Compound; Space group; Theory; Result
C13H15N3O5; P-1, No. 2; r2SCAN+rVV10; "nearest neighbours (H–O) 0.98 Å; nearest neighbours (H–N) 1.01 Å; nearest neighbours (C–H) 1.08 Å; nearest neighbours (C–O) 1.25 Å; nearest neighbours (C–N) 1.33 Å; nearest neighbours (C–C) 1.37 Å"
C5H8O3; C2/c, No. 15; r2SCAN+rVV10; "nearest neighbours (C–H) 1.09 Å; nearest neighbours (C–O) 1.21 Å"